DFT results

With rev-vdW-DF2//r2SCAN+rVV10, we obtain for the reaction GeH3* + H* → GeH2* + H2(g) (elimination from an adsorbed fragment; the group's H leaves with the other site's H) at the two atoms of one dimer (Ge-GeH3 and Ge-H) on Ge(001)-(2×1) with all other surface sites capped by H (2.56 nm² cell) (remark: not checked against measurements; a lower path may exist; may be too high, as the path was followed without spin) an activation barrier of 1.66 eV. With r²SCAN, we obtain for an O atom (bonded to 1 In, 1 Ga and 2 Zn at 1.87 to 2.32 Å) in a-InGaZnO$_4$ cooled at a rate of 3 × 10¹² K/s (defect-free, quenched sample 1) (remark: such values missed their lab check; a learned potential made the glass) a quadrupole coupling C_Q of ¹⁷O of -2.28 MHz and a field-gradient asymmetry η of 0.69. With r2SCAN+rVV10, we obtain for wurtzite BeO with Zn on 33.3% of the cation sites (stress-free, one quasi-random Be32Zn16O48 cell, single domain) (remark: not checked against measurements) a piezoelectric constant d33 of 2.9 pm/V, a piezoelectric constant d31 of -1.6 pm/V, a piezoelectric constant d15 of -2.8 pm/V and a piezoelectric constant d33,f of a clamped film (along c) of 1.92 pm/V. With r2SCAN-D4//ωB97X-D3(BJ), we obtain for the gas-phase dissociation Hf(MeCp)(NMe2)2 → Hf(NMe2)2 + MeCp (remark: not checked against measurements) a bond dissociation energy at 0 K of 4.30 eV. Calculations on an O atom (bonded to 3 In and 1 Zn; 3.36 Å from the defect) at interstitial H (charge -1; as a hydroxyl; nearest metals In at 2.2 Å, Zn at 2.4 Å, Zn at 2.5 Å, In at 2.5 Å and In at 2.9 Å) in amorphous In-Ga-Zn oxide (In:Ga:Zn = 5:1:6) with LAK on r2SCAN geometries (remark: such values missed their lab check; a learned potential made the glass; metals trap two of the electrons, and in HSE06 such forms are almost never as stable as charge +1; includes a lasting rearrangement of the glass) yield a quadrupole coupling C_Q of ¹⁷O of -1.30 MHz. With PBE0-D3(BJ)/SMD//B3LYP-D4, we obtain for the aqueous cleavage of the Si-N bond of Si(NHSiH3)3-NH2 (a cluster model of silicon nitride) by water (helped by acetic acid) (3 further explicit waters, etchant at 1 mol/L, associative path) (remark: this method missed its lab check; in ωB97M-V/SMD it lies below a neighboring minimum, so is no barrier from that side) a Gibbs energy of the second transition state relative to the separated reactants (H transfer, 25 °C) of 9.2 kJ/mol and a Gibbs energy of the third transition state relative to the separated reactants (Si-N breaks, 25 °C) of 13.6 kJ/mol. Calculations on the gas-phase dissociative electron attachment e⁻ + InH2(NH2) → InH2⁻ + NH2 with ωB97M-V//ωB97X-D3(BJ) (remark: not checked against measurements) yield a thermochemical threshold energy at 0 K of 1.94 eV. With HSE06 + one-dimensional multiphonon theory, we obtain for a nearest-neighbor C$_\text{Si}$–As$_\text{Si}$ pair in diamond cubic Si (net spin 1 μB at charge 0 and 0 μB at charge -1) (remark: the pair isn't bound at some charges; such values missed their lab check badly, and real capture can be far faster) a direct multiphonon capture cross-section at 300 K (electron capture at charge 0) of 1.3e-14 cm², a direct multiphonon capture cross-section at 150 K (electron capture at charge 0) of 1.7e-14 cm², a direct multiphonon capture cross-section at 450 K (electron capture at charge 0) of 1.1e-14 cm², a direct multiphonon capture coefficient at 300 K (electron capture at charge 0) of 2.8e-07 cm³/s and an activation energy of the capture cross-section near 300 K (electron capture at charge 0) of -0.01 eV. With PBE0-D3(BJ)//ωB97X-D3(BJ), we obtain for the EI fragmentation HfH$_3$(SH) + e⁻ → [SH]⁺ + HfH$_3$ + 2e⁻ (gas phase) (remark: not checked against measurements) a thermochemical threshold energy at 0 K of 14.64 eV. With B2GP-PLYP-D3(BJ)//ωB97X-D3(BJ), we obtain for the gas-phase dissociative ionization e⁻ + ZnMe(OCH2CF3) → Zn(OCH2CF3)⁺ (rearranged) + CH3 + 2 e⁻ (remark: not checked against measurements) a thermochemical threshold energy at 0 K of 11.50 eV. Calculations on the gas-phase dissociative electron attachment e⁻ + In(O)Me → InMe + O⁻ with r2SCAN-D4//ωB97X-D3(BJ) (remark: not checked against measurements) yield a thermochemical threshold energy at 0 K of 2.12 eV. With PBE0-D3(BJ), we obtain for the gas-phase reaction PH2(NEt2) → PH3 + EtN=CHMe (remark: not checked against measurements) a reaction enthalpy at 298 K of 63.2 kJ/mol and a reaction entropy at 298 K and 1 bar of 164 J/(mol K). With harmonic transition-state theory on r2SCAN+rVV10//rev-vdW-DF2, we obtain for the reaction Ta((CH3)3CN)(N(CH3)2)(NH2)* + H* → Ta((CH3)3CN)(NH2)* + HN(CH3)2* on N-terminated ε-TaN(10-11) (remark: the same calculation in rev-vdW-DF2 missed its lab check on barriers; the saddle is only one stage's, and another may be higher; a much lower path may exist; DFT didn't follow the whole path) a log10 of the forward rate constant in s⁻¹ (200 °C, per site at unit coverages) of -9.8, a log10 of the forward rate constant in s⁻¹ (300 °C, per site at unit coverages) of -5.9, a log10 of the forward rate constant in s⁻¹ (400 °C, per site at unit coverages) of -3.1 and a log10 of the backward rate constant in s⁻¹ (300 °C, per site at unit coverages) of 2.6. With rev-vdW-DF2 on r2SCAN+rVV10 geometries, we obtain for the reaction Zr-O + NH3 → Zr-NH2 + H-O of one molecule with one Zr-O bond in amorphous ZrO2 (mean over 2 typical bonds) (remark: barely checked against measurements; a learned potential made the glass; probably about 0.2 eV too low, to judge by coupled cluster on molecules; the search is unsure in glasses with a metal; the molecule may have easier ways to react; at some sites the attacked bond doesn't fully break; at some sites it includes a lasting rearrangement of the glass) a transition-state energy (relative to the free gas and the empty glass) of 2.80 eV. Calculations on the reaction Si-C + HF → Si-F + H-C of one molecule with one Si-C bond in a-SiOCN containing 11 at.% H (Si$_{40}$O$_{40}$N$_{18}$C$_{10}$H$_{14}$ cell) (at one 1.98 Å bond picked for a low product, with the attacked Si bonded to 3 O and 1 C, and the leaving C to 2 H and 2 Si at angles of 101°, 102° and 140° to the bond) with r2SCAN on r2SCAN+rVV10 geometries (remark: the same calculation in r2SCAN+rVV10 missed its lab check on reaction energies; the glass is a bond-switching model) yield a reaction energy (from the free gas and the empty glass, negative if favourable) of -3.43 eV. With PBEsol, we obtain for antipolar orthorhombic (Pbca) ZrO$_2$ doped with 3.12 cat.% Mg, charge-compensated by oxygen vacancies on 1.56% of the O sites (clamped to the polar phase's (001) plane at +1% biaxial strain, in its own lowest orientation, one quasi-random Zr31MgO63 cell) (remark: not checked against measurements) an energy relative to the polar Pca21 film of -12.0 meV per formula unit. With PBEsol, we obtain for the hcp Ru(0001) / fcc Ir(111) junction (listed from the bottom up, strained by up to 0.3%, each crystal's close-packed rows turned from the last one's by 22°) (remark: the same calculation in r2SCAN missed its lab check; an idealized interface) a work of adhesion (between the lower Ru and the upper Ir) of 5.06 J/m². Calculations on the process SiFClI(g) + e⁻ → SiFI(g) + Cl⁺(g) + 2e⁻ with B2GP-PLYP-D3(BJ)//ωB97X-D3(BJ) (remark: not checked against measurements) yield a thermochemical threshold energy at 0 K of 15.74 eV. Calculations on the reaction SiClOCH(CH3)2* → CH3CH(CH3)O* + SiCl* on Si-terminated C49-TiSi2(021) (axes a < c < b) with rev-vdW-DF2 yield a O-Si distance in the transition state (breaking bond) of 2.27 Å, a magnitude of the transition state's imaginary frequency (rigid slab) of 170 cm-1, a net Bader charge on the adsorbate in the transition state of -0.76 e and a zero-point correction to the forward barrier of -0.03 eV. With r2SCAN+rVV10//rev-vdW-DF2, we obtain for cyclo[C(CH$_2$CH$_3$)(SiCl$_3$)CHCHCHCH] on Ni-terminated δ-Ni$_2$Si(100) (axes b < a < c) (remark: the same calculation in rev-vdW-DF2 missed its lab check) an adsorption energy (negative if bound) of -2.29 eV and a formation energy (against CH4(g), SiH4(g), HCl(g) and H2(g)) of 3.17 eV. With RPBE ΔSCF on r2SCAN+rVV10 geometries, we obtain for a surface Al atom (bonded to 6 Ru and 3 Al, and to Ti of the adsorbate; 0.1 Å below the adsorbate-free surface's top heavy atom; one of 2 alike) beside reacted TiBr4 (split into Br3Ti (on Al and Ru) and Br (on Ru)) on pristine RuAl (110) facet (coverage 1.00 per nm²) (remark: its lab check passed, but had no case like this; other products may be lower) a core-level Al 2p3/2 binding-energy shift (relative to the substrate's own line) of 0.26 eV. Calculations on atomic oxygen adsorbed as a layer on Si-terminated Mo$_3$Si(110) (1.35 nm² cell) with rev-vdW-DF2 (remark: lies above a mixture of thinner and denser layers in rev-vdW-DF2) yield a work function (3.0 per nm²) of 5.02 eV, a mean Bader charge per adsorbate (3.0 per nm²) of -1.35 e, a work function (5.9 per nm²) of 5.30 eV, a mean Bader charge per adsorbate (5.9 per nm²) of -1.35 e, a work function (8.9 per nm²) of 5.59 eV and a mean Bader charge per adsorbate (8.9 per nm²) of -1.34 e. With rev-vdW-DF2, we obtain for adsorbed F atom on the bare (100) surface of nickel (coverage 1.04 per nm²) a shortest bond from adsorbate F to surface Ni of 2.17 Å. With a collision-limit estimate on ωB97M-V//PBE0-D3(BJ), we obtain for the gas-phase reaction YCp2(OH) → YCp2 + OH (remark: not checked against measurements) a log10 of an upper bound on the high-pressure rate constant in s⁻¹ (200 °C) of -41.9, a log10 of an upper bound on the high-pressure rate constant in s⁻¹ (300 °C) of -31.6 and a log10 of an upper bound on the high-pressure rate constant in s⁻¹ (400 °C) of -24.4. With LAK on r2SCAN geometries, we obtain for an O atom (bonded to 2 Ga and 1 Zn at 1.85 to 1.88 Å) in amorphous oxide with a metal composition of In:Ga:Zn = 1:3:2 (defect-free, quenched sample 4) (remark: such values missed their lab check; a learned potential made the glass) a quadrupole coupling C_Q of ¹⁷O of 5.53 MHz. Calculations on the aqueous Si(OH)$_3$-CH$_2$CH$_2$SiH$_3$ + HF$_2$⁻ reaction (Si-C bond broken, SiC or SiCO cluster model) (3 further explicit waters, etchant at 1 mol/L, an alternative to the lowest path found, dissociative path) with PBE0-D3(BJ)/SMD//B3LYP-D4 (remark: this method missed its lab check; the vibrations don't confirm a saddle) yield a Gibbs energy barrier at 25 °C (largest rise from the reactants or any minimum reached first) of 176.0 kJ/mol. With LAK on r2SCAN geometries, we obtain for a Zn atom (bonded to 4 O; 3.54 Å from the defect) at an O vacancy holding one H (charge +1; as H on metal; the missing O was bonded to 2 In and 1 Zn; nearest metals In at 2.0 Å, Zn at 2.1 Å, In at 2.2 Å, In at 3.1 Å and Zn at 3.7 Å) in In-Zn-O in the amorphous phase (In:Zn at. ratio 1:1) (remark: such values missed their lab check; a learned potential made the glass) a quadrupole coupling C_Q of ⁶⁷Zn of 18.7 MHz. With LAK on r2SCAN geometries, we obtain for an H atom (neighbours Zn at 1.67 Å (which has 4 O), In at 1.94 Å (5 O); nearest O at 2.76 and 2.77 Å) at interstitial H (charge -1; as H on metal; nearest metals Zn at 1.7 Å, In at 1.9 Å, In at 3.0 Å, In at 3.3 Å and Ga at 3.4 Å) in amorphous oxide with a metal composition of In:Ga:Zn = 3:1:1 (remark: such values missed their lab check, which had only other elements; a learned potential made the glass; usually not the lowest form at this charge) a quadrupole coupling C_Q of ²H of 0.064 MHz and a field-gradient asymmetry η of 0.27. Calculations on slip by 1/3[2-1-10] on (0001) in CdS in P63mc (in the shuffle set) with LDA on r2SCAN geometries (remark: not checked against measurements) yield a unstable stacking fault energy (relaxed only along the normal) of 566 mJ/m². Calculations on the gas-phase reaction Si(CH3)3(N(CH3)2) + Si(OH)(OSiH3)3 → Si(OH)(CH3)3 + Si(OSiH3)3(N(CH3)2) (second reactant: a molecular model of a lone silanol; surface modeled: silica) with ωB97X-D3(BJ) yield a Si-O distance (new bond in the first product) of 1.66 Å, a Si-O Mayer bond order (new bond in the first product) of 1.19, a Hirshfeld charge on the Si in the first product of 0.44 e, a Si-N distance (new bond in the second product) of 1.69 Å, a Si-N Mayer bond order (new bond in the second product) of 1.21 and a Hirshfeld charge on the Si at the reaction site in the second product of 0.57 e. Calculations on NiAs-type PtBi with r2SCAN + Boltzmann transport (remark: this method missed its lab check) yield a phonon-limited resistivity at 373 K (along a) of 13.0 μΩ cm, a phonon-limited resistivity at 373 K (along c) of 19.1 μΩ cm and a phonon-limited resistivity at 373 K (averaged over directions) of 14.5 μΩ cm. With RPBE//r2SCAN+rVV10, we obtain for the reaction GeH4(g) → GeH3* + H* (dissociative adsorption) at the two atoms of one dimer (bare Ge and bare Ge) on Si(001)-(2×1) with all other surface sites capped by H (2.36 nm² cell) (remark: not checked against measurements) an adsorption energy before reaction (negative if bound) of 0.05 eV and a reaction energy (from the separated reactants to the product) of -1.25 eV.